{"formula": "trigonal Sr2RhGa6 (10-10) surface", "sg": "P-3m1, no. 164", "case": "5.2-Å-thick slab", "xc": "r2SCAN", "work function Φ [eV]": 2.6}
{"formula": "tetragonal SrMgPt2Zn (100) surface", "sg": "I-4m2, no. 119", "case": "4.2-Å-thick slab", "xc": "PBEsol", "calculated band gap E_g [eV]": 0.0}
{"formula": "Cu2ZnSnS4", "sg": "I-4", "xc": "SG4", "calculated E_gap (HOMO-LUMO) [eV]": 0.165}
{"formula": "cubic AgBC4N4", "sg": "P-43m, no. 215", "xc": "HSE06+BSE", "lowest direct exciton binding energy [eV]": 1.887, "first bright exciton energy E_X [eV]": 4.370, "refractive index at 589 nm including excitonic effects": 1.659}